DFT results

* zincblende SiGe, +3.38% shear strain between [110] and [001]: PBEsol mean distance to the nearest neighbour 2.381 Å, shortest distance from Si to its first shell of neighbours 2.381 Å, longest distance from Si to its first shell of neighbours 2.417 Å
* TiWO5 in Pm, on the lattice of ZrWO5: PBEsol mean distance to the nearest neighbour 1.862 Å, mean distance from the Ti site to its 5 nearest neighbours 2.003 Å
* MoReSe4, sheet: PBE mean distance to the nearest neighbour 2.525 Å, height between the outermost atoms 3.575 Å, lattice constant a 3.251 Å, lattice constant b 5.788 Å, mean distance from the Se site to its 3 nearest neighbours 2.549 Å
* Zr$_2$Se$_3$S, sheet, -1.5% biaxial strain in its plane: PBEsol mean distance to the nearest neighbour 2.597 Å, height between the outermost atoms 3.249 Å, shortest distance from Zr to its first shell of neighbours 2.530 Å, longest distance from Zr to its first shell of neighbours 2.680 Å
* FeCo$_7$ in P$\bar{6}$m2, no. 187, +1.6% biaxial strain in the (0001) plane, other dimensions held: PBEsol mean distance to the nearest neighbour 2.462 Å, shortest distance from Fe to its first shell of neighbours 2.467 Å, longest distance from Fe to its first shell of neighbours 2.494 Å
* BaMnPd$_2$ in P4/mmm, no. 123: PBEsol (remark: doubtful) mean distance to the nearest neighbour 2.853 Å
* 2H-tungsten(IV) telluride in P6$_3$/mmc, no. 194: rev-vdW-DF2 mean distance to the nearest neighbour 2.743 Å, lattice constant a 3.550 Å, lattice constant c 14.12 Å, mean distance from the Te site to its 3 nearest neighbours 2.743 Å
* Ba$_2$SrHf$_3$O$_9$ in P4mm, no. 99, on the lattice of Ba2SrTi3O9: PBE mean distance to the nearest neighbour 2.164 Å, mean distance from the Hf site to its first shell of neighbours 2.002 Å